Simulation summary

Calculations on an O vacancy with added F near the interface of SiO2 on relaxed Si0.25Ge0.75(001) (0.0 angstroms inside the SiO2 (amorphous) from interface 1) with r²SCAN (remark: one site in one model; its depth differs with its charge; the same calculation in HSE06 missed its lab check) yield an energy of the +1/0 transition level relative to the valence-band edge of Si0.25Ge0.75 of 0.16 eV and an energy of the 0/-1 transition level relative to the valence-band edge of Si0.25Ge0.75 of 0.24 eV.